Computed values

cubic Ba4O3 (#215), Cl replacing O (Cl_O), in the growth that favours it most by r2SCAN+rVV10 with HSE06 band edges → formation energy with Fermi level in mid gap 0.44 eV
Ta2O5 (Cm), Nb on Ta's site, site 2a at 0.48 0 0.45, in the growth that favours it most by r2SCAN with HSE06 band edges (remark: further charges may be stable) → formation energy with Fermi level at valence band top (charge 0) 1.89 eV, formation energy with Fermi level at valence band top (charge -1) 6.11 eV, formation energy with Fermi level at valence band top (charge -2) 11.22 eV